Calculated properties

When Li on Zn's site next to a vacancy of O in InGaZnO4 in P2/m (Ga and Zn ordered in rows, charge -1, on the O site with 1 Zn at 1.98 Å and 3 In at 2.15 to 2.17 Å, atom: O with 2 Ga at 1.86 to 2.10 Å, 1 Li at 1.92 Å and 1 Zn at 1.95 Å, 1.9 Å from the defect) is calculated with PBEsol ΔSCF on r2SCAN geometries (remark: such values missed their lab check), the ΔEB(O 1s) relative to the same site in the perfect lattice is -0.67 eV and the O 1s BE shift referenced to the mean over O sites in the pristine host is -0.57 eV. We ran r2SCAN+rVV10 on the reaction C3H9Si* + NH3 → C3H11NSi + H* at a full inhibitor layer of (dimethylamino)trimethylsilane (bound by SiMe3(NMe2) + H* → SiC3H9* + C2H7N; 2.8 per nm²) on a-SiO2 with a surface OH coverage of 4.1 per nm² (1.45 nm² supercell) (remark: one patch of a glass that a learned potential made; the slab has a lower form) and found that its Si–N separation at the saddle point for the bond that forms is 1.93 Å, its H–O separation at the saddle point for the bond that forms is 2.21 Å, its dTS(N–H) of the bond cleaved in the reaction is 1.02 Å, its dTS(Si–O) of the bond cleaved in the reaction is 2.11 Å, its lower limit of the transition-state imaginary frequency is 78 cm-1 and its zero-point energy correction to the transition-state energy relative to the separated reactants is 0.14 eV. When the H interstitial (H_{i}) in 3C-SiC in #216 (3C, q = +1, Cs symmetry) is calculated with HSE06 at r2SCAN's lattice, the bond length r(H–C) in the defect centre is 1.116 Å. When reacted SOCl2 (split into ClOS (on Hf and O) and Cl (on Hf)) on HfO2(-111) (monoclinic, hydroxylated, 2.3 terminal OH nm⁻² + 2.3 bridging OH nm⁻²) (at a coverage of 0.76/nm²) is calculated with r2SCAN on r2SCAN+rVV10 geometries (remark: other products may be lower), the vacuum level with the adsorbate relative to that of the adsorbate-free surface is 0.17 eV. When the H interstitial adjacent to the H interstitial (H_{i}–H_{i}) in HfSiO4 in #141 (charge -1, spin 1/2, about C2 symmetry, nucleus: H with 1 H at 1.24 Å and 1 Si at 1.58 Å, part of the defect and with the most spin, mean of 2 alike) is calculated with DD-PBE0 on HSE06 geometries (remark: this charge is never the stable one), the A_iso(¹H) is 561 MHz, the T(¹H) (A∥ = A_iso + 2T) is 8.42 MHz and the net spin within the atom's Voronoi cell is 0.328 electrons. When B on Si's site next to S on Si's site in diamond cubic Si in Fd-3m (charge +1, atom: S with 3 Si at 2.33 Å and 1 B at 3.00 Å, part of the defect) is calculated with r2SCAN ΔSCF (remark: such values missed their lab check, which had only other elements; one k-point can split like atoms by about 0.3 eV; less sure, as charge may have moved towards the hole), the ΔEB(S 2p) relative to S_Si (q = 0) is 0.63 eV and the final-state component of the S 2p CLS (vs. S_Si with q = 0) is 0.30 eV. When an In atom (bonded to 5 O; 3.95 Å from the defect) at interstitial H (charge +1; as a hydroxyl; nearest metals Zn at 2.5 Å, In at 2.7 Å, Zn at 2.8 Å, Ga at 3.0 Å and Zn at 3.0 Å) in amorphous In-Ga-Zn oxide (In:Ga:Zn = 1:3:2) is calculated with LAK on r2SCAN geometries (remark: such values missed their lab check, which had only other elements; a learned potential made the glass), the C_Q(¹¹⁵In) is 408 MHz. When an H atom (neighbours Ga at 1.60 Å (which has 3 O), Ga at 2.05 Å (4 O); nearest O at 2.52 and 2.69 Å) at an O vacancy holding one H (charge 0; as H on metal; the missing O was bonded to 2 In and 2 Ga; nearest metals Ga at 1.9 Å, Ga at 2.1 Å, In at 2.2 Å, In at 2.6 Å and Ga at 3.4 Å) in a-InGaO (In:Ga = 2:1) is calculated with DFT (r2SCAN) (remark: not checked against measurements; a learned potential made the glass; it may ionize in a larger cell; this form is never the stable one in HSE06), the isotropic hyperfine constant A_iso of ¹H is 34.5 MHz, the ¹H A-tensor principal value (smallest by absolute value) is 27.3 MHz, the intermediate-magnitude principal value of the ¹H hyperfine tensor is 28.1 MHz and the ¹H hyperfine coupling tensor principal component (largest in magnitude) is 47.9 MHz. We ran r2SCAN on r2SCAN+rVV10 geometries on one CO2 molecule in Si32C16O48H32 supercell representing OSG (SiCOH) with one CH2 bridge per three oxygen bridges (at one cell's bottleneck, in a ring of 8 Si, 2 C and 6 O atoms, centred 2.06 Å from the nearest atom of the undisturbed glass, closest contact C to H 2.25 Å) (remark: not checked against measurements; the glass is a bond-switching model) and found that its bottleneck energy of the easiest permeation path through the glass, relative to the permeant in vacuum is 0.85 eV and its migration barrier from the lowest-energy site to the highest saddle point on the most favorable path through the glass is 1.08 eV. We ran DFT (r2SCAN) on an O vacancy (V_{O}) in baddeleyite (ZrO2) (3-fold Zr-coordinated O site, mean distance 2.09 Å, total magnetic moment 0 μB for q = +2 and 1 μB for q = +1) (remark: such values missed their lab check) and found that its lattice relaxation energy in charge state +2, starting from the relaxed structure of charge state +1 is 1.07 eV, its dimensionless Huang–Rhys coupling constant S for the defect relaxing in charge state +2 from its charge +1 geometry is 28, its effective phonon energy ħΩ in charge state +2, along the +2/+1 configuration coordinate is 32 meV, its lattice relaxation energy in charge state +1, starting from the relaxed structure of charge state +2 is 1.02 eV, its dimensionless Huang–Rhys coupling constant S for the defect relaxing in charge state +1 from its charge +2 geometry is 26 and its effective phonon energy ħΩ in charge state +1, along the +2/+1 configuration coordinate is 32 meV. When an O atom (bonded to 2 Si at 1.62 Å with an angle of 124°; 3.3 Å from the defect's centre; 5.0 Å into the amorphous SiO2 from the interface) at an O vacancy (charge 0; 5.2 Å into the amorphous SiO2 from the interface) in a stack of Si(001) with an overlayer of SiO2 (model 2) is calculated with hybrid DFT (HSE06) (remark: one small model of the interface), the ground-state intrinsic atomic orbital charge q_IAO of O is -0.92 e. When CH3CHCH3* → CH3CCH3* + H* on N/Ti-terminated TiN(100) is calculated with RPBE//rev-vdW-DF2, the activation barrier relative to the adsorbed reactant is 1.84 eV. We ran PBE0-D3(BJ)//ωB97X-D3(BJ) on gaseous IrClBr (name: bromochloroiridium) (remark: not checked against measurements) and found that its ionization energy without geometry relaxation is 9.61 eV, its EA_v is 2.89 eV, its electron affinity E(optimized neutral) − E(optimized anion) is 2.99 eV and its vertical photodetachment energy of the anion is 3.12 eV. We ran PBEsol ΔSCF on r2SCAN+rVV10 geometries on a surface Ru atom (bonded to O and 9 Ru, and to Cl of the adsorbate; 1.1 Å below the adsorbate-free surface's top heavy atom; one of 2 alike) beside the adsorbed product of the step HfCl4 → HfCl3* + Cl* on Ru(0001), with a quarter layer of O in hcp hollows (2×2) (coverage 0.99 per nm²) (remark: its lab check passed, but had no case like this; the product may have lower forms) and found that its EB(Ru 3d5/2) (EF = 0, calibrated to one experimental line) is 280.10 eV and its ΔBE(Ru 3d5/2) vs. the substrate peak is 0.11 eV. We ran r2SCAN+rVV10 on HfCl4 adsorbed on fluorinated MgO(111), with 13.1 bridging F per nm² (molecular adsorption, coverage 1.09 nm⁻²) and found that its shortest nonbonded Hf···F distance between adsorbate Hf and surface F is 3.57 Å and its maximum adsorption-induced Hf–Cl bond length change is 0.002 Å. We ran PBEsol on r2SCAN+rVV10 geometries on anatase-type TiO2 containing 1 oxygen vacancy and 2 Ti-site Er for every 16 formula units (lowest-energy config. found, stress σ = 0, s.g. P1, ideal anatase axes a ≤ b) (remark: not checked against measurements; the anatase cell is probably only metastable) and found that its average oxygen Born charge along a is -2.91 e, its mean Born charge of oxygen in the b direction is -3.10 e and its average Born effective charge of O along the c axis is -2.71 e.